Calculated properties

1. orthorhombic LiNi2 (Pnma, #62), fixed MgNi2 cell: AM05 mean density of states in a window of roughly ±0.4 eV centred on EF 1.311 states/eV per atom, DOS spin polarization near EF -53.60 %, largest on-site spin moment 0.503 Bohr magnetons
2. rhombohedral WTi2Si2C5 (R3m, #160): DFT-PBEsol mean density of states in a window of roughly ±0.2 eV centred on EF 0.332 states/eV per atom